First-principles data

With DFT (r2SCAN), we obtain for Mn5Fe5Ga2 (C2/m) an enthalpy of formation of -0.01 eV/atom.
Calculations on triclinic OsBi₂₄As₇S₄₈ (P1) with r2SCAN+rVV10 yield an enthalpy of formation of -0.33 eV/atom.
Calculations on monoclinic YSb₁₅Br₄₈ (Cm) with HSE06+D3 yield an enthalpy of formation of -0.70 eV/atom.
With DFT (r2SCAN), we obtain for Bi2InO4F (I-4m2) an enthalpy of formation of -1.63 eV/atom.
With DFT (PBEsol), we obtain for Ti3Nb2B6 (Cmmm) an enthalpy of formation of -0.94 eV/atom.
With DFT (r2SCAN), we obtain for cubic VCu₃Se₄ (P-43m) an enthalpy of formation of -0.58 eV/atom.
Calculations on tetragonal TaBO₄ (I4₁/amd) with hybrid DFT (HSE06) yield an enthalpy of formation of -2.80 eV/atom.
Calculations on rhombohedral BiCu₄P₁₀ (R3m) with DFT (r2SCAN) yield an enthalpy of formation of -0.13 eV/atom.
Calculations on tetragonal InNi₂Sc₂ (P4/mbm) with DFT (PBEsol) yield an enthalpy of formation of -0.55 eV/atom.
Calculations on Sr24W7MoO48 (P-1) with r2SCANh yield an enthalpy of formation of -2.96 eV/atom.
Calculations on orthorhombic Pd₂S₃ (Pmmn) with vdW-DF-cx yield an enthalpy of formation of -0.28 eV/atom.
With DFT (r2SCAN), we obtain for orthorhombic TaSi (Immm) an enthalpy of formation of -0.48 eV/atom.
Calculations on cubic OsTcZr₂ (Fm-3m) with DFT (r2SCAN) yield an enthalpy of formation of -0.56 eV/atom.
With DFT (r2SCAN), we obtain for tetragonal Rh₄ScSi₂ (P4₂/mnm) an enthalpy of formation of -0.87 eV/atom.
Calculations on Ba4Ag3In (Pm) with DFT (r2SCAN) yield an enthalpy of formation of -0.32 eV/atom.
With HSE06+D3, we obtain for triclinic Pd₇ZnSe₁₆O₄₀ (P-1) an enthalpy of formation of -0.68 eV/atom.
Calculations on monoclinic Mo₂Cu₃O₁₀ (P2₁/c) with DFT (r2SCAN) yield an enthalpy of formation of -1.36 eV/atom.
Calculations on tetragonal ordered Cd₀.₅Zn₀.₅Te (I-42d) with r2SCAN+rVV10 yield an enthalpy of formation of -0.52 eV/atom.
Calculations on orthorhombic ZrY₂N₃ (Immm) with DFT (r2SCAN) yield an enthalpy of formation of -1.96 eV/atom.
With DFT (r2SCAN), we obtain for Sc10Ga3Sb3 (P-62m) an enthalpy of formation of -0.81 eV/atom.
With r2SCAN+U, we obtain for alpha-MnMoO4-type VCrO₄ an enthalpy of formation of -2.35 eV/atom.
With DFT (r2SCAN), we obtain for rhombohedral Co₃Ge₂ (R-3m) an enthalpy of formation of -0.03 eV/atom.
With r2SCAN+rVV10, we obtain for orthorhombic IrTm₅Sb₂ (Pbam) an enthalpy of formation of -1.04 eV/atom.
Calculations on orthorhombic AuY₂S (Cmcm) with DFT (r2SCAN) yield an enthalpy of formation of -1.60 eV/atom.